DFT results

[r²SCAN+rVV10] NbMoS in P4/nmm: interlayer sliding barrier = 11.28 meV/Å^2, sliding barrier ΔE_slide (larger value if there are two inequivalent gaps) = 11.28 meV/Å^2
[r²SCAN] ZrOSe in P2_13, no. 198: magnetization M = 0.00 μ_B/atom
[r²SCAN] intermetallic Pd5CuAu3In in C2/m, no. 12: volume per atom = 15.8 Å3/atom
[r²SCAN] IrGeAs in Pmn21: calculated direct band gap = 0.54 eV
[r²SCAN] intermetallic NaYNiGa3 in I-4m2, no. 119: volume per atom = 20.1 Å3/atom
[r²SCAN] Na3La2(BO3)3 in Amm2, no. 38: volume per atom = 12.5 Å3/atom
[r²SCAN] Sc2Ti3Ge4 in Pnma, (100) surface: surface energy = 1.67 J/m^2
[r²SCAN] IrPt in P4/nmm: E_form = 0.01 eV per atom
[RPBE] SmNiSb2 in P4/nmm, (001) surface: adsorption energy of intact CO (RPBE) = -0.66 eV
[r²SCAN] hafnium tungsten osmium nitride (Hf3WOs2N) in Fd-3m, no. 227, (1 1 1) face: surface energy = 2.74 J/m^2
[r²SCAN+rVV10] potassium bismuth oxide (K6Bi2O) in C2/m, no. 12: density = 3.57 g cm⁻³, energy relative to the most stable decomposition products = 33 meV/atom, E_coh = 2.24 eV per atom
[r²SCAN] Ba15V32Sb2O83(SeO3)15 in P1, no. 1: volume per atom = 14.2 Å3/atom